First-principles data

formula & system & theory & remark & result \\
\hline
3-layer stack of WSi2N4 in AbBcBbA CaAbAaC AbBcBbA stacking & stacking sequence read from the bottom up, capital letters denote anions & rev-vdW-DF2 with spin-orbit coupling & not checked against measurements & valence-band maximum (VBM) at Γ vs. vacuum above the slab -5.200 eV; fraction of the VBM probability density in layer 1 from the bottom 6 %; fraction of the VBM probability density in layer 2 from the bottom 88 %; fraction of the VBM probability density in layer 3 from the bottom 6 %; EC(K) − E_vac,top -3.319 eV; CBM weight on layer 1 from the bottom 50 % \\
the reaction BHCl2* → BHCl* + Cl* on Mo(110) & - & harmonic transition-state theory on rev-vdW-DF2 & this method missed its lab check on barriers & lg(k_fwd/s⁻¹) at 200 °C 12.6; lg(k_fwd/s⁻¹) at 300 °C 12.7; lg(k_fwd/s⁻¹) at 400 °C 12.7; log10(k_rev/s⁻¹) at 300 °C, per site at unit coverages 3.6; log10 of the reaction probability per gas-surface collision at 300 °C 0.0 \\